DFT results

* bare TiN(100), reaction [C5H7O2]* + TiCl4 → Cl* + [C5H7O2]TiCl3* at a full inhibitor layer of acetylacetone (enol) (bound by Hacac → C5H7O2* + ½ H2; 3.4 per nm²), less one molecule per cell,, 1.78 nm² cell, gas at 10 Pa: transition-state theory on r2SCAN+rVV10 (remark: not checked against measurements; from a constrained structure, not a true saddle; the adsorbed precursor is ionized, so this holds only at about one per cell; the top may be a constrained point on the way into the layer; with estimated vibrations) log10(ν / s⁻¹) of the reaction out of the adsorbed state at 250 °C 11.1, log10[k(250 °C)/s⁻¹] for the adsorbed precursor state reacting 6.7
* amorphous HfO2 with 6.7 OH per nm², reaction O-H* + Hf(NEtMe)4 → O-Hf(NEtMe)3* + HNEtMe (Hf(NEtMe)4 = tetrakis(ethylmethylamido)hafnium) at a full inhibitor layer of ethanol (bound by EtOH + OH* → C2H5O* + H2O; 5.9 per nm²), less one molecule per cell,, 1.19 nm² cell, gas at 10 Pa: transition-state theory on r2SCAN+rVV10 (remark: not checked against measurements; crowded by its periodic images; one patch of a glass that a learned potential made; with estimated vibrations) log10(ν / s⁻¹) of the reaction out of the adsorbed state at 250 °C 9.4, log10[k(250 °C)/s⁻¹] for the adsorbed precursor state reacting -11.1
* bare Ru(0001) slab, reaction Ru(tmm)(CO)3 → C7H5O3Ru* + H* (by C-H scission; Ru(tmm)(CO)3 = tricarbonyl(trimethylenemethane)ruthenium) at a full inhibitor layer of 1-octanethiol (bound by OctSH → C8H17S* + ½ H2; 5.7 per nm²), at a gas pressure of 10 Pa, in a 1.57 nm² simulation cell: transition-state theory on r2SCAN+rVV10 (remark: not checked against measurements; from a constrained structure, not a true saddle; the inhibitors move aside, over an unknown barrier; with estimated vibrations) log10(ν / s⁻¹) of the reaction out of the adsorbed state at 250 °C 12.5, log10[k(250 °C)/s⁻¹] for the adsorbed precursor state reacting -34.9
* bare Cu(111) slab, reaction Ru(tmm)(CO)3 → Ru(tmm)(CO)2* + CO* (Ru(tmm)(CO)3 = tricarbonyl(trimethylenemethane)ruthenium) at a full inhibitor layer of iodoethane (bound by EtI → C2H5* + I*; 2.7 per nm²), at a gas pressure of 10 Pa, in a 1.48 nm² simulation cell: transition-state theory on r2SCAN+rVV10 (remark: not checked against measurements; from a constrained structure, not a true saddle; with estimated vibrations) log10(ν / s⁻¹) of the reaction out of the adsorbed state at 250 °C 12.6, log10[k(250 °C)/s⁻¹] for the adsorbed precursor state reacting 0.5, decadic logarithm of the reverse reaction rate constant, k in s⁻¹, at 250 °C 3.9, log10 of the site-normalised forward rate (s⁻¹) at 250 °C, reverse step neglected -9.5
* methyl-terminated amorphous SiO2 with residual OH (2.8 Si-CH3 and 1.4 OH per nm²), a model of SiOCH, reaction Ru(acac)2(CO)2 → Ru(acac)2(CO)* + CO (Ru(acac)2(CO)2 = bis(acetylacetonato)dicarbonylruthenium) at a full inhibitor layer of acetic acid (bound by AcOH + OH* → C2H3O2* + H2O; 0.7 per nm²), at a gas pressure of 10 Pa, in a 1.45 nm² simulation cell: transition-state theory on r2SCAN+rVV10 (remark: not checked against measurements; crowded by its periodic images; one patch of a glass that a learned potential made; the slab may have a lower form; with estimated vibrations) log10(ν / s⁻¹) of the reaction out of the adsorbed state at 250 °C 11.7, log10[k(250 °C)/s⁻¹] for the adsorbed precursor state reacting -9.5
* bare W(110) slab, reaction Mo(NtBu)2(NMe2)2 → Mo(NtBu)(NMe2)2* + NtBu* (Mo(NtBu)2(NMe2)2 = bis(tert-butylimido)bis(dimethylamido)molybdenum) at a full inhibitor layer of butanethiol (bound by BuSH → C4H9S* + ½ H2; 6.1 per nm²), less one molecule per cell,, at a gas pressure of 10 Pa, in a 1.48 nm² simulation cell: transition-state theory on r2SCAN+rVV10 (remark: not checked against measurements; a surface atom is drawn up, over an unknown barrier; from a constrained structure, not a true saddle; its electronic state is in doubt; the reference layer relaxed to a lower form; with estimated vibrations) log10(ν / s⁻¹) of the reaction out of the adsorbed state at 250 °C 9.2, log10[k(250 °C)/s⁻¹] for the adsorbed precursor state reacting -62.9
* a-Al2O3 (7.2 OH/nm²), reaction O-[C5H10F3Si]* + MoO2Cl2 → O-MoO2Cl* + [C5H10F3Si]Cl at a full inhibitor layer of (dimethylamino)dimethyl(3,3,3-trifluoropropyl)silane (bound by SiMe2(C2H4CF3)(NMe2) + H* → SiC5H10F3* + C2H7N; 1.8 per nm²), less one molecule per cell,, at a gas pressure of 10 Pa, in a 1.11 nm² simulation cell: transition-state theory on r2SCAN+rVV10 (remark: not checked against measurements; one patch of a glass that a learned potential made; the slab has a lower form; with estimated vibrations) log10(ν / s⁻¹) of the reaction out of the adsorbed state at 400 °C 13.2, log10[k(400 °C)/s⁻¹] for the adsorbed precursor state reacting 0.5